First-principles data

compound, system, theory, remark, share of the named motion in the band [%]
β-Si₃N₄(0001) with 6.0 NH₂/nm² and 6.0 NH/nm², "band of the wag of NH2 bonded to Hf and Si (the higher in wavenumber of 2 such; one mode per cell) at the reacting site after the step N-H* + N-Hf(NH2)3* → (N)2Hf(NH2)2* + NH3 (earlier: HfCl4 binds at N-H and loses Cl as HCl, then NH3 replaces the grafted group's Cl with NH2, releasing HCl (three times)), 1.5 nm² cell", r2SCAN+rVV10, the product may have lower forms, 62
hydroxylated (101) face of α-cristobalite SiO₂ with 4.9 OH nm⁻² present as single silanols, "band of the bend of CH bonded to two C and Ru (mixed with the C-C stretch of CH bonded to two C and Ru; the highest in wavenumber of 6 such; 2 modes per cell) at the reacting site before the step O-Ru(C5H5)(CO)2* + H2O → O-Ru(OH)(CO)2* + CpH (earlier: RuCpEt(CO)2 binds at O-H and loses Et as C2H6), 1.6 nm² cell", r2SCAN+rVV10, -, 59